## Ba₃Yb₂O₅Te (P4/mmm, #123)
r2SCAN meta-GGA results
G-modulus: 35.9 GPa
elastic modulus (E): 92.5 GPa
Poisson's ratio (μ): 0.29
ρ_calc: 7.10 g cm⁻³
hydrostatic bulk modulus: 67.7 GPa
A^U: 0.31

## La4IrAu2 (C2/m)
r2SCAN meta-GGA results
G-modulus: 14.5 GPa
elastic modulus (E): 39.5 GPa
Poisson's ratio (μ): 0.36
ρ_calc: 8.86 g cm⁻³
hydrostatic bulk modulus: 45.6 GPa
A^U: 0.72

## MgZr₂Al₃ (R3̄m, #166)
r2SCAN meta-GGA results
G-modulus: 90.7 GPa
elastic modulus (E): 212 GPa
Poisson's ratio (μ): 0.17
ρ_calc: 4.30 g cm⁻³
hydrostatic bulk modulus: 106 GPa
A^U: 0.01

## Co₂Pt₂O₇ (Fd3̄m, #227)
r2SCAN+U results
G-modulus: 90.0 GPa
elastic modulus (E): 230 GPa
Poisson's ratio (μ): 0.28
ρ_calc: 9.00 g cm⁻³
hydrostatic bulk modulus: 172 GPa
A^U: 0.27

## YTi₄Ru₅ (P4/mmm, #123)
r2SCAN meta-GGA results
G-modulus: 93.3 GPa
elastic modulus (E): 242 GPa
Poisson's ratio (μ): 0.29
ρ_calc: 8.48 g cm⁻³
hydrostatic bulk modulus: 196 GPa
A^U: 0.51

## K₆Si₂OS₆ (P2₁/c, #14)
r2SCAN+rVV10 results
G-modulus: 15.0 GPa
elastic modulus (E): 37.6 GPa
Poisson's ratio (μ): 0.26
ρ_calc: 2.14 g cm⁻³
hydrostatic bulk modulus: 25.0 GPa
A^U: 0.36

## Sr₂Au₃In₂ (Cmcm, #63)
r2SCAN meta-GGA results
G-modulus: 19.7 GPa
elastic modulus (E): 53.5 GPa
Poisson's ratio (μ): 0.36
ρ_calc: 9.15 g cm⁻³
hydrostatic bulk modulus: 61.6 GPa
A^U: 1.3

## rhombohedral CsGeCl₃
r2SCAN+rVV10 results
G-modulus: 9.1 GPa
elastic modulus (E): 22.8 GPa
Poisson's ratio (μ): 0.25
ρ_calc: 3.37 g cm⁻³
hydrostatic bulk modulus: 15.1 GPa
A^U: 1.8
measured: CsGeCl3 (hexagonal): density 3.15 g/cm³ (298 K)

## Ta₃Pd₂ (I4/mmm, #139)
r2SCAN meta-GGA results
G-modulus: 65.4 GPa
elastic modulus (E): 178 GPa
Poisson's ratio (μ): 0.36
ρ_calc: 15 g cm⁻³
hydrostatic bulk modulus: 211 GPa
A^U: 3.0

## Y₂Pd₂Pb (P4/mbm, #127)
r2SCAN meta-GGA results
G-modulus: 30.9 GPa
elastic modulus (E): 83.2 GPa
Poisson's ratio (μ): 0.35
ρ_calc: 8.85 g cm⁻³
hydrostatic bulk modulus: 89.6 GPa
A^U: 0.09

## Ti₃TaC₄ (Pm3̄m, #221)
r2SCAN meta-GGA results
G-modulus: 217 GPa
elastic modulus (E): 520 GPa
Poisson's ratio (μ): 0.20
ρ_calc: 7.43 g cm⁻³
hydrostatic bulk modulus: 286 GPa
A^U: 0.01

## Ba2ErRuO6 (Fm-3m)
r2SCAN meta-GGA results
G-modulus: 89.6 GPa
elastic modulus (E): 225 GPa
Poisson's ratio (μ): 0.26
ρ_calc: 7.39 g cm⁻³
hydrostatic bulk modulus: 154 GPa
A^U: 0.27